| formula | theory | BDE at 298 K [kJ/mol] |
|---|---|---|
| gas-phase reaction SiMe3I → SiMe3 + I | r²SCAN-D4//PBE0-D3(BJ) | 326.7 |